Q: What does r²SCAN give for the (11-20) In5N3As2 surface (space group R-3m, No. 166) (slab thickness = 6.9 Å)?
A: The DOS within ~0.2 eV of E_F is 0.235 states/eV per atom.

Task: estimate the r2SCAN+D3(BJ) result for an As substitutional on Se (next to 3 Bi) in Ba2Bi2Se5 (space group P-3m1, No. 164) (on 1 of 20 sublattice sites).
Answer: net μ_spin per cell 1 μ_B and largest local spin magnetic moment μ_spin 0.446 μ_B

Q: What does r²SCAN give for HfTiSe3Te (space group P2_1/m, No. 11) (remark: doubtful: the average over energy may be far from the value at the Fermi level itself, and can even change the other way)?
A: The DOS within ~0.4 eV of E_F is 0.318 states/eV per atom.

Q: What does GGA-PBEsol give for the (100) surface of Au5In2 (space group C2/c) (13.1 Å film)?
A: The specific surface energy is 0.93 J/m².

Task: estimate the r²SCAN result for a Nb substitutional on Mo (site 1 of 2) in TaWMo2Se8 (space group Cm, No. 8) (on 1 of 4 sublattice sites) (remark: doubtful: it includes the strain energy of another functional's geometry).
Answer: substitution energy E_sub -0.69 eV

Q: What does r²SCAN give for a Be substitutional on Al in Al4PAsSb2 (space group I-4, No. 82) (on 1 of 16 sublattice sites)?
A: The lattice parameter a is 5.841 Å, the c-axis length is 11.66 Å, the avg. dopant–NN distance (4 neighbors) is 2.383 Å and the relative change in mean atomic volume is -1.569 %.

Q: What does WC give for a neutral Ru vacancy in Sc3RuAg2 (space group P4/mmm) (24-atom cell, from the pure elements) (remark: doubtful: it includes the strain energy of another functional's geometry)?
A: The energy of formation is 2.16 eV.

Task: estimate the r2SCAN+rVV10 result for a neutral Y vacancy in Y2CoZn (space group Fm-3m, No. 225) (32 atoms/cell).
Answer: DOS within ~0.4 eV of E_F 0.726 states/eV per atom